Simulation summary

InBAs2 (R3m) | GGA-PBEsol | lowest optical phonon at the zone centre (negative if imaginary) 54.95 cm⁻¹